tungstenite (WS2) in #194, oxygen-oxygen pair (O_S–O_S) by DFT-r2SCAN -> ΔE relative to the closest pair (lowest found, q = 0, d = 4.44 Å) 0.23 eV, ΔE relative to the closest pair (lowest found, q = 0, d = 4.74 Å) 0.20 eV
cubic Y2O3, aluminum-fluorine pair (Al_Y–F_O) by DFT-r2SCAN -> ΔE relative to the closest pair (lowest found, q = +1, d = 4.0 Å) 0.55 eV, ΔE relative to the closest pair (lowest found, q = +1, d = 4.22 Å) 0.62 eV, ΔE relative to the closest pair (lowest found, q = +1, d = 4.47 Å) 0.58 eV, ΔE relative to the closest pair (lowest found, q = +1, d = 4.49 Å) 0.56 eV, ΔE relative to the closest pair (lowest found, q = +1, d = 4.5 Å) 0.56 eV, ΔE relative to the closest pair (lowest found, q = +1, d = 4.51 Å) 0.58 eV
hexagonal GaN, beryllium-silicon pair (Be_Ga–Si_Ga) by DFT-r2SCAN -> ΔE relative to the closest pair (lowest found, q = 0, d = 4.5 Å) 0.11 eV
Ge-I, arsenic-silicon pair (As_Ge–Si_Ge) by DFT-r2SCAN -> ΔE relative to the closest pair (lowest found, q = +1, d = 4.01 Å) 0.00 eV, ΔE relative to the closest pair (lowest found, q = +1, d = 4.71 Å) -0.01 eV, ΔE relative to the closest pair (lowest found, q = +1, d = 5.68 Å) -0.01 eV
bixbyite In2O3, tungsten-zinc pair (W_In–Zn_In) by DFT-r2SCAN -> ΔE relative to the closest pair (lowest found, q = +2, d = 5.08 Å) 0.64 eV, ΔE relative to the closest pair (lowest found, q = +2, d = 5.13 Å) 0.59 eV
zinc-blende ZnS in #216, silver-sodium pair (Ag_Zn–Na_Zn) by DFT-r2SCAN -> ΔE relative to the closest pair (lowest found, q = -2, d = 5.39 Å) -0.21 eV
3C-SiC in F-43m, Al on Si's site next to Al on Si's site by DFT-r2SCAN -> ΔE relative to the closest pair (lowest found, q = -2, d = 4.36 Å) -0.17 eV
diamond cubic Si in Fd-3m, Sn on Si's site next to a vacancy of Si by DFT-r2SCAN -> ΔE relative to the closest pair (lowest found, q = 0, d = 3.85 Å) 0.88 eV, ΔE relative to the closest pair (lowest found, q = 0, d = 4.52 Å) 1.32 eV, ΔE relative to the closest pair (lowest found, q = 0, d = 5.45 Å) 1.33 eV
β-Ga2O3, aluminum-carbon pair (Al_Ga–C_O) by DFT-r2SCAN -> ΔE relative to the closest pair (lowest found, q = -2, d = 3.64 Å) -0.64 eV
wurtzite AlN in P63mc, B on Al's site next to B on Al's site by DFT-r2SCAN -> ΔE relative to the closest pair (lowest found, q = 0, d = 4.37 Å) -0.13 eV
monoclinic HfO2 in #14, fluorine-vacancy pair (F_O–V_Hf) by DFT-r2SCAN -> ΔE relative to the closest pair (lowest found, q = -3, d = 3.57 Å) 0.98 eV, ΔE relative to the closest pair (lowest found, q = -3, d = 3.73 Å) 1.10 eV, ΔE relative to the closest pair (lowest found, q = -3, d = 3.92 Å) 1.07 eV, ΔE relative to the closest pair (lowest found, q = -3, d = 4.28 Å) 1.06 eV, ΔE relative to the closest pair (lowest found, q = -3, d = 4.52 Å) 1.14 eV, ΔE relative to the closest pair (lowest found, q = -3, d = 4.77 Å) 1.03 eV
C-type Sc2O3, zirconium-vacancy pair (Zr_Sc–V_O) by DFT-r2SCAN -> ΔE relative to the closest pair (lowest found, q = +3, d = 3.68 Å) -0.43 eV, ΔE relative to the closest pair (lowest found, q = +3, d = 3.9 Å) -0.45 eV, ΔE relative to the closest pair (lowest found, q = +3, d = 4.16 Å) -0.49 eV, ΔE relative to the closest pair (lowest found, q = +3, d = 4.17 Å) -0.49 eV, ΔE relative to the closest pair (lowest found, q = +3, d = 4.18 Å) -0.44 eV, ΔE relative to the closest pair (lowest found, q = +3, d = 4.2 Å) -0.42 eV
monoclinic ZrO2 in #14, lanthanum-strontium pair (La_Zr–Sr_Zr) by DFT-r2SCAN -> ΔE relative to the closest pair (lowest found, q = -3, d = 4.56 Å) -0.01 eV
Ga1 In1 O4 Zn1 in #10, gallium-gallium pair (Ga_Zn–Ga_Zn), ordered alloy structure by DFT-r2SCAN -> ΔE relative to the closest pair (lowest found, q = +2, d = 4.61 Å) -0.08 eV, ΔE relative to the closest pair (lowest found, q = +2, d = 4.68 Å) -0.01 eV
molybdenite (MoS2) in #194, selenium-vacancy pair (Se_S–V_Mo) by DFT-r2SCAN -> ΔE relative to the closest pair (lowest found, q = 0, d = 3.98 Å) 0.17 eV, ΔE relative to the closest pair (lowest found, q = 0, d = 4.61 Å) 0.19 eV, ΔE relative to the closest pair (lowest found, q = 0, d = 5.08 Å) 0.20 eV
zinc-blende GaAs, arsenic-vacancy pair (As_Ga–V_Ga) by DFT-r2SCAN (remark: As_Ga–v_Ga can rearrange into a lower defect) -> ΔE relative to the closest pair (lowest found, q = -1, d = 5.67 Å) 0.51 eV
alpha-Al2O3, zinc-vacancy pair (Zn_Al–V_O) by DFT-r2SCAN -> ΔE relative to the closest pair (lowest found, q = +1, d = 3.22 Å) 0.90 eV, ΔE relative to the closest pair (lowest found, q = +1, d = 3.43 Å) 0.91 eV, ΔE relative to the closest pair (lowest found, q = +1, d = 3.56 Å) 0.82 eV, ΔE relative to the closest pair (lowest found, q = +1, d = 3.86 Å) 0.55 eV, ΔE relative to the closest pair (lowest found, q = +1, d = 4.16 Å) 0.54 eV, ΔE relative to the closest pair (lowest found, q = +1, d = 4.33 Å) 0.75 eV
β-Si3N4 in P63/m, Al on Si's site next to C on Si's site by DFT-r2SCAN -> ΔE relative to the closest pair (lowest found, q = -1, d = 3.89 Å) 0.24 eV
cassiterite (SnO2), aluminum-gallium pair (Al_Sn–Ga_Sn) by DFT-r2SCAN -> ΔE relative to the closest pair (lowest found, q = -2, d = 4.76 Å) -0.17 eV
ZB InP, magnesium-tin pair (Mg_In–Sn_In) by DFT-r2SCAN -> ΔE relative to the closest pair (lowest found, q = 0, d = 5.91 Å) 0.09 eV
Mg1 O1 in #225, sodium-titanium pair (Na_Mg–Ti_Mg) by DFT-r2SCAN -> ΔE relative to the closest pair (lowest found, q = +1, d = 4.21 Å) 0.04 eV
CuAu-type In0.5Ga0.5As, silicon-silicon pair (Si_Ga–Si_Ga), ordered alloy structure by DFT-r2SCAN (remark: Si_Ga–Si_Ga(+2) can rearrange into a lower defect) -> ΔE relative to the closest pair (lowest found, q = +2, d = 5.87 Å) -0.11 eV, ΔE relative to the closest pair (lowest found, q = +2, d = 5.92 Å) -0.14 eV
rhombohedral perovskite LaAlO3, nitrogen-nitrogen pair (N_O–N_O) by DFT-r2SCAN -> ΔE relative to the closest pair (lowest found, q = -2, d = 3.57 Å) -0.09 eV, ΔE relative to the closest pair (lowest found, q = -2, d = 4.03 Å) -0.12 eV, ΔE relative to the closest pair (lowest found, q = -2, d = 4.56 Å) -0.06 eV, ΔE relative to the closest pair (lowest found, q = -2, d = 4.74 Å) -0.08 eV, ΔE relative to the closest pair (lowest found, q = -2, d = 4.93 Å) -0.08 eV, ΔE relative to the closest pair (lowest found, q = -2, d = 5.36 Å) -0.07 eV
wurtzite ZnO in #186, sulfur-vacancy pair (S_O–V_Zn) by DFT-r2SCAN (remark: S_O–v_Zn can rearrange into a lower defect) -> ΔE relative to the closest pair (lowest found, q = -2, d = 3.23 Å) 0.65 eV, ΔE relative to the closest pair (lowest found, q = -2, d = 3.79 Å) 0.63 eV, ΔE relative to the closest pair (lowest found, q = -2, d = 4.57 Å) 0.67 eV